Computed values

| crystal | symmetry | case | method | E_vac − EF [eV] |
|---|---|---|---|---|
| Si₃C | #160 | (112̄0) surface, 6.6 Å thick layer | DFT (LDA) | 4.87 |
| thallium monoselenide | #194 | (101̄0) surface, 9.0 Å thick layer | DFT-PBE | 4.72 |